the reaction Ru(C2H5)Cl(CO)3* + H* → RuCl(CO)3* + C2H6* on the Al/Ru-terminated RuAl(110) surface was studied in harmonic transition-state theory on rev-vdW-DF2 (remark: this method missed its lab check on barriers; a ligand is bound by another atom than usual), where its log10 of the forward rate constant in s⁻¹ (200 °C, per site at unit coverages) equals -6.7, its log10 of the forward rate constant in s⁻¹ (300 °C, per site at unit coverages) equals -2.9 and its log10 of the forward rate constant in s⁻¹ (400 °C, per site at unit coverages) equals -0.2.
Within harmonic transition-state theory on r²SCAN+rVV10//rev-vdW-DF2, SiH3N(CH3)2* → N(CH3)2* + SiH3* on Si-terminated CoSi2(111) with 3.6 CO nm⁻² preadsorbed (A = 1.12 nm²) (remark: the same calculation in rev-vdW-DF2 missed its lab check on clean surfaces' barriers; a lower path may have been missed; may be too fast, as any rise to the separated fragments isn't counted) is found to have a log10 of the forward rate constant in s⁻¹ (200 °C) of 5.1, a log10 of the forward rate constant in s⁻¹ (300 °C) of 6.3 and a log10 of the forward rate constant in s⁻¹ (400 °C) of 7.2.
the reaction Ir(hfac)(CO)2* → Ir(CO)2* + hfac* on Ir(211) precovered with 7.7 O per nm² (1.82 nm² cell, hfac: hexafluoroacetylacetonate) was studied in harmonic transition-state theory on optB88-vdW//rev-vdW-DF2 (remark: the same calculation in rev-vdW-DF2 missed its lab check on clean surfaces' barriers; may be too fast, as any rise to the separated fragments isn't counted), where its log10 of the forward rate constant in s⁻¹ (200 °C) equals 3.0, its log10 of the forward rate constant in s⁻¹ (300 °C) equals 4.9, its log10 of the forward rate constant in s⁻¹ (400 °C) equals 6.2 and its log10 of the reaction probability per collision from the gas (300 °C, if the layer doesn't block it) equals -0.4.
the cleavage of CH2OH* into CHOH* and H* on the Al/Cu-terminated (101) surface of θ-phase CuAl2 was studied in harmonic transition-state theory on r²SCAN+rVV10//rev-vdW-DF2 (remark: the same calculation in rev-vdW-DF2 missed its lab check on barriers), where its log10 of the forward rate constant in s⁻¹ (200 °C) equals 0.2, its log10 of the forward rate constant in s⁻¹ (300 °C) equals 2.4, its log10 of the forward rate constant in s⁻¹ (400 °C) equals 3.9 and its log10 of the backward rate constant in s⁻¹ (300 °C, per site at unit coverages) equals 6.0.